Computed values

[LAK on r2SCAN geometries] amorphous InGaZnO4 quenched at 270 K/ps, O atom (bonded to 1 In, 1 Ga and 1 Zn; 3.34 Å from the defect) at an O vacancy (charge 0; the missing O was bonded to 2 In and 1 Ga; nearest metals Ga at 1.7 Å, In at 2.0 Å, In at 2.5 Å, Zn at 2.9 Å and In at 3.0 Å) (remark: such values missed their lab check; a learned potential made the glass): oxygen-17 quadrupolar coupling C_Q = 4.04 MHz